Simulation summary

With r2SCAN+rVV10, we obtain for the band of the twist of CH2 bonded to C and Si (mixed with the rock of CH3 bonded to C; the higher in wavenumber of 2 such; one mode per cell) at the reacting site after the step Si-H* + Si(nPr)(OMe)3 → Si-Si(nPr)(OMe)2* + MeOH on Si(100)-(2×1):H with one H bonded to each Si of every dimer (A_cell = 1.2 nm²) (remark: not checked against measurements; this method's intensities are noisy on Si and Ge, and weak ones by twofold or more; the product may have lower forms) an absolute IR intensity A per cell (E-field perpendicular to the surface) of 1.0 km/mol.